With DFT-r2SCAN, we obtain for Rb4ZnSb2 (R-3m) a CBM effective mass of 0.26 mₑ.
With DFT-HSE06, we obtain for In3Ga2AlP6 (P-4m2) (fixed In3Ga2AlAs6 cell) a calculated lowest direct band-gap energy E_dir of 1.329 eV.
With DD-PBE0, we obtain for La4N2S3 (C2/c) (ε_[010] = -3%, uniaxial) a calculated band-gap energy of 2.76 eV.
Calculations on CaCu2Sn2 (C2/m) with AM05 yield an E_f of -0.29 eV per atom.
With rVV10, we obtain for TiSnPtSe6 (P312) (remark: doubtful: it relaxed to a cell whose proportions differ from the given one's by over 8%; without LO-TO splitting) a highest-frequency Γ mode without LO–TO splitting of 212 cm^-1.
Calculations on Y4Ir2AgAuC2 (I4/mmm) with r²SCAN+SOC yield an E_f of -0.75 eV per atom.
Calculations on VW2 (I4/mmm) ([001], [110] shear strain component = +1.5%) with rev-vdW-DF2 yield a density of states within about 0.2 eV of the Fermi energy of 0.454 states/eV per atom, an average band velocity magnitude at E_F of 6.860 10⁵ m/s, a strain energy of 1.118 meV per atom and a shear stress τ of 1.537 GPa.
With HSE06+BSE, we obtain for NaKInGaF6 (F-43m) a binding energy E_bind of the lowest momentum-direct exciton of 0.978 eV, a photon energy of the first optically allowed exciton resonance of 4.266 eV and a n_BSE(589 nm) of 1.833.
With PET-OMat-S (machine-learned potential), we obtain for GaAlS2 (Pnma) a VRH shear modulus G of 17.77 GPa, a Young's modulus (Voigt–Reuss–Hill average) of 41.92 GPa, a Poisson's ratio ν_H in the Hill approximation of 0.180, a polycrystalline longitudinal sound velocity of 3.900 km/s, a transverse elastic wave velocity in the polycrystal of 2.437 km/s and a Debye temperature from elastic constants of 283.9 K.
With PET-MAD-S 1.6 (machine-learned potential), we obtain for WTiSiN (Pmm2) a bulk modulus B_0 of 223 GPa.
Calculations on ZrIr7 (Fm-3m) with DFT-PBEsol yield a Poisson's ratio ν_H in the Hill approximation of 0.253, a polycrystalline longitudinal sound velocity of 5.455 km/s, a transverse elastic wave velocity in the polycrystal of 3.138 km/s and a Debye temperature from elastic constants of 424.5 K.
Calculations on Ga3B4P7 (I-4m2) with MACE-MPA-0 (machine-learned potential) yield a V/N of 14.9 Å³/atom.